Computed values

When BaFeAtO6 in P312 is calculated with r2SCAN+U shifted to the HSE06 gap, the refractive index at 589 nm (across c) is 2.18 and the refractive index at 589 nm (along c) is 2.00.
We ran r2SCAN+rVV10 shifted to the HSE06 gap on YSiTe3 in P-31m and found that its refractive index at 589 nm (across c) is 3.56 and its refractive index at 589 nm (along c) is 3.06.